Computed values

rhombohedral NbMo6(10-10) (R-3, rhombohedral) (10.2 Å thick) was studied in r2SCAN meta-GGA, where its WF equals 4.27 eV.

A sheet of monoclinic Nb2MoTe6 (C2/m, monoclinic) (1 ML) was studied in r2SCAN+D3(BJ), where its WF equals 4.91 eV.

orthorhombic HfZrSn(010) (Pnma, orthorhombic) (9.6 Å thick) was studied in GGA-PBEsol, where its WF equals 4.20 eV.

A (100) film of Fe3Ir (film thickness ca. 8 Å, {0001} surface in the underlying hexagonal setting) was studied in HISS (remark: doubtful), where its WF equals 4.79 eV.

Within N12, a (11-20) film of IrRhNi2Al4 (slab thickness ca. 8 Å, Miller indices {110} in the underlying cubic lattice, Ga substitution at the outermost Al positions) is found to have a WF of 4.53 eV.

Within r2SCAN+SOC, tetragonal TiTaMoAl(110) (P4mm, tetragonal) (11.5 Å thick) is found to have a WF of 4.80 eV.

The (11-20) surface of TaVN (P3m1) (7.5 Å film) was studied in GGA-PBEsol, where its WF equals 3.71 eV.

rhombohedral La4Zn2In(10-11) (R-3m, rhombohedral) (8.9 Å thick) was studied in HSE03, where its WF equals 2.83 eV.

A (100) film of MgYAl4 (~9 Å thick ({11-20} of the parent hexagonal lattice)) was studied in HSEsol, where its WF equals 4.13 eV.

Within r2SCAN meta-GGA, monoclinic Pd3Ag2Sn(001) (P2/m, monoclinic) (20.8 Å thick) is found to have a WF of 4.70 eV.

rhombohedral V2IrC(11-20) (R3m, rhombohedral) (5.6 Å thick) was studied in r2SCAN meta-GGA, where its WF equals 4.24 eV.

Within GGA-PBEsol, rhombohedral YSc2N(11-20) (R-3m, rhombohedral) (8.1 Å thick) is found to have a WF of 3.11 eV.

A (100) film of LaRhPdSbAs (around 9 Å in thickness, indices relative to the ordered structure's axes) was studied in HSE03, where its WF equals 4.20 eV.

Within rMS-RPBEl, trigonal Zr3RuRh2(10-10) (P-3m1, trigonal) (15.9 Å thick) is found to have a WF of 3.48 eV.

Within r2SCAN meta-GGA, rhombohedral Nb2AuC(11-20) (R3m, rhombohedral) (9.4 Å thick) is found to have a WF of 3.43 eV.

Within r2SCAN+SOC, the (010) surface of ZrGe (Cmcm) (15.1 Å film) is found to have a WF of 3.40 eV.

Within r2SCAN+rVV10, tetragonal CaNi2Cu4(101) (I4/mmm, tetragonal) (3.8 Å thick) is found to have a WF of 4.82 eV.

tetragonal MgY2Ga2(100) (P4/mbm, tetragonal) (3.7 Å thick) was studied in HISS+SOC, where its WF equals 3.03 eV.

Within r2SCAN meta-GGA, orthorhombic FeCoNi4(110) (Pmm2, orthorhombic) (4.0 Å thick) is found to have a WF of 4.94 eV.

orthorhombic VNiSi(010) (Pnma, orthorhombic) (7.0 Å thick) was studied in r2SCAN meta-GGA (remark: doubtful), where its WF equals 4.58 eV.

Within r2SCAN+rVV10, a sheet of trigonal SnGeTe3 (P-31m, trigonal) (thickness of 3 layers) is found to have a WF of 4.91 eV.

Within r2SCAN meta-GGA, monoclinic W5Cr(110) (C2/m, monoclinic) (8.9 Å thick) is found to have a WF of 3.98 eV.

tetragonal Rh4Al(110) (I4/m, tetragonal) (12.6 Å thick) was studied in HSE06 hybrid DFT, where its WF equals 4.65 eV.

orthorhombic TaNbGe(001) (Pnma, orthorhombic) (12.7 Å thick) was studied in rev-vdW-DF2, where its WF equals 4.47 eV.